DFT results

Calculations on the GaSe(502) surface (#138) with r²SCAN+rVV10 yield a specific surface energy of 0.6 J/m².
With DFT-r2SCAN, we obtain for TaRhZn (#194) an average volume per atom of 15 Å³ per atom.